Computed values

BaGe2P2 (#105) by DFT-r2SCAN -> net spin moment 0.00 Bohr magnetons per atom